DFT results

## Ti2AlC (space group #194), vacancy-mediated migration of Pd, on Al's site, paired with a vacancy of Al
DFT (r2SCAN) results
magnetic moment of Pd (at the transition state): 0.08 μB
relaxation volume (at the transition state): 1.1 Å³
shortest Pd-Al distance (at the transition state): 2.54 Å
shortest Pd-Ti distance (at the transition state): 2.75 Å